DFT results

[r²SCAN] CoIr₄ in No. 87, (110) surface plane, terminated by half a layer of Co over Ir: mean of the two principal surface stresses (tension positive) = 1.8 N/m
[r²SCAN] HoSe2 in P4/nmm, (100) surface, ending in HoSe2 over HoSe2: mean of the two principal surface stresses (tension positive) = 0.7 N/m
[r²SCAN] Sr₃B₂S₆ in No. 15, (001) surface plane, terminated by S over Sr: mean of the two principal surface stresses (tension positive) = 0.5 N/m
[r²SCAN] NbPt₂ in No. 71, (110) surface plane, terminated by NbPt₂ over NbPt₂: mean of the two principal surface stresses (tension positive) = 4.0 N/m
[r2SCAN+rVV10] KGdS2 in R-3m, (0001) surface, ending in half a plane of K over S: mean of the two principal surface stresses (tension positive) = -0.1 N/m
[r²SCAN] LuB₂C₂ in No. 127, (101) surface plane, terminated by half a layer of Lu over BC: mean of the two principal surface stresses (tension positive) = 1.8 N/m
[r2SCAN+rVV10] BaMg2Sb2 in I4/mmm, (101) surface, ending in Sb over Mg: mean of the two principal surface stresses (tension positive) = 0.2 N/m
[r²SCAN] Ca2PdAuAs2 in P-6m2, (0001) surface, ending in half a plane of AuAs over Ca: mean of the two principal surface stresses (tension positive) = -0.4 N/m
[r2SCAN+rVV10] HgZnTe2 in P-4m2, (112) surface, ending in Te over HgZn: mean of the two principal surface stresses (tension positive) = 0.4 N/m
[r²SCAN] Ti₃B₂ in No. 127, (100) surface plane, terminated by Ti over B: mean of the two principal surface stresses (tension positive) = 1.7 N/m
[r²SCAN] CaWON₂ in No. 26, (010) surface plane, terminated by O over Ca: mean of the two principal surface stresses (tension positive) = 1.4 N/m
[r²SCAN] Ag2PdF6 in P42/mnm, (101) surface, ending in AgF over F: mean of the two principal surface stresses (tension positive) = 0.0 N/m
[r²SCAN] Heusler CuAuZn₂ in No. 225, (110) surface plane, terminated by CuAuZn₂ over CuAuZn₂: mean of the two principal surface stresses (tension positive) = 3.1 N/m
[r²SCAN] SrHg₃ in No. 194, (0001) surface plane, terminated by SrHg₃ over SrHg₃: mean of the two principal surface stresses (tension positive) = 1.1 N/m